Calculated properties

Task: estimate the r²SCAN result for LuNiIn2 (Cmcm, no. 63) (+1.2% equibiaxial strain in (001)).
Answer: volume 20.1 Å³ per atom

Task: estimate the N12 result for SrIrPdO6 (P312, no. 149).
Answer: largest spin moment on one atom 1.295 μB

Q: What does r²SCAN give for barium bismuthate (Pm-3m, no. 221) (external pressure of 6 GPa)?
A: The reflectance at 589 nm is 0.222 %, the refractive index at 589 nm is 1.005, the extinction coefficient at 589 nm is 0.094, the refractive index at 193 nm is 2.309 and the extinction coefficient at 193 nm is 0.807.

Task: estimate the EAM (force field) result for Co5Ni2 (C2/m) (remark: without LO-TO splitting).
Answer: top optical phonon 296 cm⁻¹

Q: What does TPSS give for In2Al4AsPSb4 (Cm, no. 8)?
A: The calculated band gap is 0.00 eV.

Q: What does BLYP give for Cu7AgIn (Imm2, no. 44)?
A: The calculated band gap is 0.00 eV.

Task: estimate the PBEsol result for TiMnFePt (Pmmm) (+2.4% uniaxial strain along [001]).
Answer: density of states within about 0.2 eV of the Fermi level 0.696 states/eV per atom, mean Fermi velocity 2.800 10⁵ m/s, spin polarisation near the Fermi level -13.11 %, largest spin moment on one atom 3.067 μB, energy relative to the unstrained cell 2.531 meV/atom and uniaxial stress, positive in tension 2.881 GPa

Q: What does rev-vdW-DF2 give for Bi2OSe2 (P4/nmm, no. 129) (external pressure of 2 GPa)?
A: The volume is 23.5 Å³ per atom.